Calculated properties

## Ta6NbN7 (space group Pm), W substituting for Ta (site 2 of 3), 1 in 12
HSE06 results
substitution energy: 2.1 eV

## Bi₂O₂Se (space group I4/mmm), Zn_{Bi}, 1-in-10 replacement
r2SCAN+D4 results
substitution energy: 0.9 eV

## TiPd₉Al₂ (space group P4/mmm), Pt_{Pd} (site 3 of 4), 1-in-36 replacement
r²SCAN results
substitution energy: -0.2 eV

## V8Rh (space group I4/mmm), Ti substituting for V (next to 8 V), 1 in 24
r²SCAN results
substitution energy: 0.4 eV

## Sr₃Al₂Ge₄ (space group C2/m), Hg_{Al}, 1-in-6 replacement
WC results
remark: doubtful: it includes the strain energy of another functional's geometry
substitution energy: -0.2 eV

## GaAl₄NAs₄ (space group Cm), Si_{As} (site 1 of 4), 1-in-20 replacement
r²SCAN results
substitution energy: 2.2 eV

## Ba₃Ge₂Si₂ (space group Immm), As_{Si}, 1-in-10 replacement
PBEsol results
substitution energy: -0.4 eV

## RhPd₄Zn₅ (space group P4/mmm), Ga_{Zn} (site 1 of 3), 1-in-20 replacement
HSE06 results
remark: doubtful: it includes the strain energy of another functional's geometry
substitution energy: -0.1 eV

## RbKAuP (space group Ama2), As substituting for P, 1 in 8
LDA results
remark: doubtful: it includes the strain energy of another functional's geometry
substitution energy: 0.0 eV

## Nb₅Ni₄P₄ (space group P1̄), Au_{Ni}, 1-in-8 replacement
HSE06 results
substitution energy: 2.1 eV

## delafossite AgGaO₂ (space group R3̄m), Hf_{Ga}, 1-in-7 replacement
r²SCAN results
remark: doubtful
substitution energy: -3.2 eV

## HfSnPtS₆, Bi_{Pt} in a sheet, 1-in-4 replacement
PBEsol results
substitution energy: 1.2 eV

## Nb3CN2 (space group P21), As substituting for N (site 1 of 2), 1 in 8
r²SCAN results
substitution energy: 4.8 eV

## Ti₃Cu₄Al (space group Pmm2), Ge_{Al}, 1-in-4 replacement
PET-OMat-S (machine-learned potential) results
substitution energy: 0.1 eV

## SrAuP (space group P6̄m2), Ba_{Sr} (site 1 of 2), 1-in-12 replacement
r2SCAN+SOC results
remark: doubtful: it includes the strain energy of another functional's geometry
substitution energy: 0.1 eV

## TiGaAl (space group I4₁/amd), Nb_{Ti}, 1-in-8 replacement
r²SCAN results
substitution energy: 0.3 eV